Simulation summary

| Crystal | Space group | Case | Method | Calculated max. energy gap near EF [eV] | Calculated energy gap between occupied and unoccupied states [eV] | measured |
|---|---|---|---|---|---|---|
| InAlPAs | Pmm2 | Mg substituting for Al, 1 in 8 | DFT-PBEsol | 1.031 | 0.000 | - |
| GeSi5N8 | R-3m | - | DFT-PBE | 2.387 | 2.387 | - |
| Mg2ZnO3 | P-6m2 | - | PBE+U | 1.972 | 1.972 | - |
| Na4SiGeO6 | Cm | neutral missing O atom (v_O) (site 3 of 8), supercell of 24 atoms | DFT (LDA) | 3.429 | 3.429 | - |
| HfSnO4 | Cmmm | neutral O vacancy (next to 1 Hf and 2 Sn), 24-atom cell | SCAN | 1.333 | 1.333 | - |
| GaAl2As3 | P3m1 | neutral Ga interstitial, 24-atom cell | DFT-r2SCAN | 0.749 | 0.000 | - |
| Zn3InGaO6 | R3m | In-site Sn (Sn_In), 1/4 substitution | revPBE+D3(BJ) | 0.885 | 0.000 | Zn3InGaO6 (amorphous): optical gap = 2.95 eV (298 K, nominal target composition, film Zn content differs, Tauc plot) |
| In3GaSbP3 | R3m | neutral missing Ga atom (v_Ga), supercell of 32 atoms | DFT-r2SCAN | 0.536 | 0.000 | - |